1. rhombohedral ScInCO (R-3m): HSE06 theoretical band gap 0.65 eV
2. rhombohedral MgSnAsSb (R3m): PET-OMat-S (machine-learned potential) volume 31.9 A^3/atom
3. tetragonal Li2NaTaS4 (P-42m): PBEsol0 theoretical band gap 4.83 eV
4. tetragonal TaNbW3 (I4mm): SevenNet-l3i5 (machine-learned potential) enthalpy of formation -0.12 eV atom⁻¹
5. trigonal MgLaCuP2 (P3m1): LDA (remark: doubtful) static dielectric constant 21.8
6. tetragonal Li2CdSnS4 (I-42m): PBEsol B0 41 GPa
7. rhombohedral Mg2AsPS6 (R3): rVV10 theoretical direct band gap 2.083 eV
8. orthorhombic Ag2HgGeSe2Te2 (Fmm2): PET-MAD-S 1.6 (machine-learned potential) enthalpy of formation -0.18 eV atom⁻¹